Crystal & Case & Functional & Remark & Result \\
\hline
Mg_Ga substitutional defect at the 180° DW on (11-20) in wz-GaN & IDB in the armchair configuration, defect charge q = -1, DW area of 114 Å² per defect & r2SCAN+rVV10 & - & shortest bond of Mg (at its best place at the wall) 1.99 Å; Bader charge of Mg (at its best place at the wall) 1.70 e; shortest bond of Mg (in its preferred domain) 2.03 Å; Bader charge of Mg (in its preferred domain) 1.69 e \\
unterminated a-Al2O3 slab & etch step (*Br)(*O)(*OH)2AlBr2 → the surface without it + AlBr3(g) (AlBr3 leaving; once the site has reacted with 3 HBr), at the Al that starts bonded to O at 1.86, O at 1.92, O at 1.96, Br at 2.42, Br at 2.60 and Br at 2.65 Å, whose 1.92 Å bond breaks, whose 1.86 Å bond breaks, whose 1.96 Å bond breaks, 1.11 nm² cell & r2SCAN+rVV10 & one patch of a glass that a learned potential made & change in the cell's outward dipole (after the step, with any gaseous product gone, from the surface before the step) 0.86 e Å \\
surface decomposition of CH3C(CH3)N* to CH3C(CH2)N* + H* on the Al termination of NiAl(100) & - & rev-vdW-DF2 & - & C-H distance in the transition state (breaking bond) 1.70 Å; magnitude of the transition state's imaginary frequency (rigid slab) 806 cm-1; net Bader charge on the adsorbate in the transition state -1.73 e; zero-point correction to the forward barrier -0.18 eV \\
a-InGaZnO4 with 6.9 surface OH sites per nm² & band of the bend of OH bonded to Ga and W (the highest in wavenumber of 3 such; 2 modes per cell) at the reacting site after the step O-WF5* + H2O → O-WF4(OH)* + HF (earlier: WF6 binds at O-H and loses F as HF), 1.2 nm² surface cell & r2SCAN+rVV10 & such values missed their lab check in r2SCAN+rVV10; one small patch, and a learned potential made the glass; the product may have lower forms & harmonic wavenumber of the band's lowest mode 930 cm-1; harmonic wavenumber of the band's highest mode 959 cm-1 \\